| Compound | Symmetry | Case | Functional | Remark | Result |
|---|---|---|---|---|---|
| cubic SrCl2 | - | - | PBEsol+D3(BJ) | doubtful: it includes the strain energy of another functional's geometry | energy per atom referenced to the Pnnm structure -82.24 meV atom⁻¹ |
| Mg5STe4 | R3m | - | MACE-MPA-0 (machine-learned potential) | - | G_Hill 13.56 GPa; Young's modulus (Voigt–Reuss–Hill average) 36.66 GPa; C11 63.71 GPa; C12 32.97 GPa; C13 26.81 GPa; C33 70.30 GPa |
| La1 Lu1 Mg1 O4 | I4mm, No. 107 | at 3 GPa | PBEsol+D3 | - | calculated minimum direct band gap 2.896 eV |
| Cr3 Pt1 | P63/mmc, No. 194 | - | SevenNet-l3i5 (machine-learned potential) | without LO-TO splitting | ω_max(Γ) 303 cm⁻¹ |